DFT results

[HSE06 hybrid DFT] Y3AsO6 (space group Cmc21), (010) surface, ending in As over 2 O, O and 2 Y, from the bulk band edges: EA = 0.74 eV
[r²SCAN+U+rVV10] (001)-oriented β-K2SO4-type CoRb2Cl4 surface, Rb-terminated, with 2 Cl beneath: calculated E_gap at the surface = 3.54 eV
[r2SCAN meta-GGA] TiIrPtAl (space group I-4m2), (101) surface, ending in half a plane of Pt over Ti and, on the other side, ending in half a plane of Pt over Al: mean E_surf = 2.32 J m⁻², tensile surface stress averaged over both faces and all in-plane directions = 2.8 N/m
[r2SCAN meta-GGA] hexagonal BN, boron-nitrogen pair (B_N–N_B): pair binding energy (energy released on pairing) for (B_N–N_B) (q = +1) formed from B_N (q = 0) + N_B (q = +1) = 5.10 eV, pair binding energy (energy released on pairing) for (B_N–N_B) (q = 0) formed from B_N (q = 0) + N_B (q = 0) = 6.87 eV, pair binding energy (energy released on pairing) for (B_N–N_B) (q = -2) formed from B_N (q = -2) + N_B (q = 0) = 8.84 eV
[r²SCAN+rVV10] (001)-oriented Al2Ba3P4 surface (space group Pnma, orthorhombic), P-terminated, with 2 Al beneath, from the bulk band edges: IP = 5.01 eV
[r²SCAN with HSE06 band edges] Be2PN3 (space group Cmc21, orthorhombic), copper interstitial, in the growth limit that most favours this defect: defect formation energy at mid-gap = 6.30 eV
[r²SCAN with HSE06 band edges] AlPd2Ti2Sb (space group I-42d, tetragonal), missing aluminum atom, in the growth limit that most favours this defect: defect formation energy ΔH_D,q (q = +3, E_F = E_V) = 1.69 eV, defect formation energy ΔH_D,q (q = +2, E_F = E_V) = 1.94 eV, defect formation energy ΔH_D,q (q = +1, E_F = E_V) = 2.25 eV, defect formation energy ΔH_D,q (q = 0, E_F = E_V) = 2.68 eV, defect formation energy ΔH_D,q (q = -1, E_F = E_V) = 3.47 eV, defect formation energy ΔH_D,q (q = -2, E_F = E_V) = 4.36 eV
[r²SCAN+U] CaAl1.5Cr0.5O4 (space group Pnma, orthorhombic), randomly mixed alloy: mean magnitude of m_s(Cr) inside atomic spheres = 2.42 Bohr magnetons